Computed values

LaRhSi₂ (space group P2₁/m), (010) facet, 8.2 Å film by r²SCAN → mean distance to the nearest neighbour 2.545 Å, distance between the film's outermost nuclei 6.295 Å, shortest distance between two atoms 2.312 Å